Computed values

With rev-vdW-DF2, we obtain for solid Al2(OtBu)6 (molecular crystal, space group P-1, 1 formula unit per primitive cell, hypothetical packing copied from the In analogue, an ordered model of a disordered crystal) a mean Al-O bond length of 1.780 Å, a shortest intermolecular H-H contact of 2.21 Å, a shortest intermolecular C-H contact of 2.85 Å and a shortest intermolecular C-C contact of 3.72 Å.
Calculations on solid Al2(dmae)2(Me)4 (molecular crystal, space group Pccn, 4 formula units per primitive cell, hypothetical packing copied from the In analogue) with rev-vdW-DF2 yield a mean Al-O bond length of 1.910 Å, a mean Al-C bond length of 1.996 Å, a mean Al-N bond length of 2.273 Å, a shortest intermolecular H-H contact of 2.20 Å, a shortest intermolecular C-H contact of 2.90 Å and a shortest intermolecular C-C contact of 3.74 Å.